* FeP3 (Im-3): DFT-r2SCAN volume-normalized absorption cross section of a small nanosphere in water (400–700 nm) 4.7 μm²/μm³, volume-normalized absorption cross section of a small nanosphere in water (700–1350 nm) 4.5 μm²/μm³
* monoclinic C11H14N2O2 (C2/c, #15): DFT-r2SCAN r2SCAN band gap without spin-orbit coupling 3.88 eV
* orthorhombic La2EuPt3Pb3 (Amm2, #38): DFT-r2SCAN 5d-projected electron count per La site in the occupied bands 2.1, occupied La 5d band centre relative to EF -2.61 eV, 4f-projected electron count per La site in the occupied bands 0.2, occupied La 4f band centre relative to EF -1.98 eV, 5d-projected electron count per Eu site in the occupied bands 1.7, occupied Eu 5d band centre relative to EF -3.00 eV
* orthorhombic Sr2NiPtIn4 (Amm2, #38): DFT-r2SCAN ρλ figure of merit along the worst transport axis 26.6 ×10⁻¹⁶ Ω m²
* monoclinic CuAg5 (Cm, #8): DFT-r2SCAN E_f 0.07 eV atom⁻¹
* monoclinic HfPt8Cu2 (C2/m, #12): DFT-r2SCAN real dielectric function ε1(633 nm) -12, ε2 at 633 nm 26
* orthorhombic LiPaZrSe4 (Imma, #74): r2SCAN+rVV10 ⟨q_Bader⟩(Li) 0.89 e, ⟨q_Bader⟩(Pa) 2.06 e, ⟨q_Bader⟩(Zr) 1.87 e, ⟨q_Bader⟩(Se) -1.20 e
* LiGdUF8 (I-4): r2SCAN+U nearest-neighbour bond length d(Li–F) 1.91 Å, nearest-neighbour bond length d(Gd–F) 2.25 Å, nearest-neighbour bond length d(U–F) 2.28 Å
* tetragonal Hf2Ni2GaSb (I-42d, #122): DFT-r2SCAN C11 264 GPa, C12 84.1 GPa, C13 82.5 GPa, C33 261 GPa, C44 84.4 GPa, C66 85.0 GPa
* orthorhombic LuPtGe (Pnma, #62): DFT-r2SCAN Lu-site Vzz 1.58 ×10²¹ V/m², η of the EFG at Lu 0.29, absolute value of eQV_zz/h at the lutetium nucleus 134 MHz, highest pure quadrupole resonance frequency of lutetium 28.4 MHz, Ge-site Vzz 6.73 ×10²¹ V/m², η of the EFG at Ge 0.20
* orthorhombic AlAsO4 (Cmcm, #63): DFT-r2SCAN energy above the ground-state hull 34 meV/atom, cohesive energy Ec 5.11 eV atom⁻¹, crystallographic density Dx 4.39 g cm⁻³ [measured: AlAsO4 (trigonal, P3121): density = 3.36 g/cm³ (293 K, X-ray density)]
* rhombohedral MgSc2SnO6 (R3, #146): DFT-r2SCAN mean Bader basin volume V_Bader of Mg 4.8 Å³, mean Bader basin volume V_Bader of Sc 8.5 Å³, mean Bader basin volume V_Bader of Sn 10.1 Å³, mean Bader basin volume V_Bader of O 13.8 Å³